DFT-LDA run on AgCu (P4/mmm), +3% uniaxial strain along [001] finished: average volume per atom = 13.7 Å^3/atom
PET-OMat-S (machine-learned potential) run on FeBiI (Pmn21), -0.75% uniaxial strain along [001] finished: average volume per atom = 24.5 Å^3/atom
DFT (PBE) run on KNaCl₂ (R-3m) finished: average volume per atom = 27.4 Å^3/atom
MACE-MPA-0 (machine-learned potential) run on GaInAsSb (Pmm2) finished: average volume per atom = 29.8 Å^3/atom